formula, space group, system, functional, remark, formation energy E_f [eV]
NbScH2, "Pmmm, No. 47", "neutral niobium-on-scandium antisite, 32-atom supercell, referenced to the pure elements", PBE, -, 1.0
PbGe7, P3m1, "neutral Ge vacancy (site 3 of 7), 32-atom cell, Pb-rich", LAK, doubtful: it includes the strain energy of another functional's geometry, -0.4
TiHf3N4, "I4/mmm, No. 139", "neutral carbon interstitial, 32-atom supercell, referenced to the pure elements", PET-OMAD-S (machine-learned potential), doubtful, 4.5
Y3Hf3CoHg2, Amm2, "neutral Y-on-Hf antisite (next to 2 Co), 27-atom cell, from the pure elements", PBE, doubtful: it includes the strain energy of another functional's geometry, 0.3
PdAu, R-3m, "neutral Pd-on-Au antisite, 32-atom cell, Au-rich", PET-OMAD-S (machine-learned potential), -, 0.2
Zn2Cd2S3Se, "P3m1, No. 156", "neutral sulfur-on-selenium antisite, 32-atom supercell, referenced to the pure elements", MACE-MPA-0 (machine-learned potential), -, -0.2
SnPbS2, "R-3m, No. 166", "neutral tin-on-lead antisite, 28-atom supercell, referenced to the pure elements", PBEsol, doubtful: it includes the strain energy of another functional's geometry, 0.3
ScInAl2N4, P2/m, "neutral Sc vacancy, 32-atom cell, from the pure elements", PBEsol, -, 8.2
SnGe3, "P63mc, No. 186", "neutral vacant tin site, Sn-rich environment, 32 atoms per supercell", MACE-MPA-0 (machine-learned potential), -, 1.7
InScSi2O7, "C2, No. 5", "neutral vacant oxygen site (site 4 of 4), 33-atom supercell, referenced to the pure elements", PBEsol, -, 5.3
GeSiC2, "P-4m2, No. 115", "neutral vacant carbon site, 32-atom supercell, referenced to the pure elements", PET-OMat-S+D3(BJ) (machine-learned potential), -, 3.0
ScGa2Al3N6, C2/m, "neutral Ga vacancy, 36-atom cell, from the pure elements", PBE, -, 4.4
Mo3TaS6Te2, "P-6m2, No. 187", "neutral vacant sulfur site (site 2 of 3), 36-atom supercell, referenced to the pure elements", LDA, doubtful: it includes the strain energy of another functional's geometry, 3.4
Zn4Cd2Se3Te3, "P3m1, No. 156", "neutral vacant zinc site (site 1 of 4), 36-atom supercell, referenced to the pure elements", PBEsol, -, 2.2
silver indium telluride, "R3m, No. 160", "neutral vacant tellurium site (next to 1 Ag and 3 In), 28-atom supercell, referenced to the pure elements", PBE, -, 2.1
Ti2TaBa3O9, "P4/mmm, No. 123", "neutral interstitial titanium, 30-atom supercell, referenced to the pure elements", PBEsol, doubtful: it includes the strain energy of another functional's geometry, 4.8
Mo2W2SeTe7, "Pm, No. 6", "neutral vacant molybdenum site (next to 6 Te and 2 W), 24-atom supercell, referenced to the pure elements", PBE+D3(BJ), -, 2.3
Mg2GeSiN4, "Pc, No. 7", "neutral germanium-on-nitrogen antisite (site 2 of 4), 32-atom supercell, referenced to the pure elements", PBE, -, 5.7
SnGeSSe3, "Pm, No. 6", "neutral tin-on-germanium antisite (next to 1 S and 5 Se), 24-atom supercell, referenced to the pure elements", PET-OMat-S (machine-learned potential), doubtful: it includes the strain energy of another functional's geometry, -0.5
SnSiC2, "P3m1, No. 156", "neutral vacant tin site (site 1 of 3), 36-atom supercell, referenced to the pure elements", r2SCAN, doubtful: it includes the strain energy of another functional's geometry, 5.7
SnSi3, P-3m1, "neutral Sn vacancy, 32-atom cell, Sn-rich", r2SCAN, doubtful: it includes the strain energy of another functional's geometry, 1.7
Zr6HfC2N5, "P1, No. 1", "neutral vacant zirconium site (site 5 of 6), 28-atom supercell, referenced to the pure elements", PET-OMat-S (machine-learned potential), -, 4.3
GaIn2N3, "C2/m, No. 12", "neutral vacant indium site, biaxial ε_∥ = +2.25% in (10-10) ({211} in cubic indices), 24 atoms/cell, μ_i from the pure elements", PBE, doubtful: it includes the strain energy of another functional's geometry, 4.2
Al4TeSe2S, "P3m1, No. 156", "neutral selenium-on-sulfur antisite, 32-atom supercell, referenced to the pure elements", SevenNet-l3i5 (machine-learned potential), doubtful: it includes the strain energy of another functional's geometry, 0.3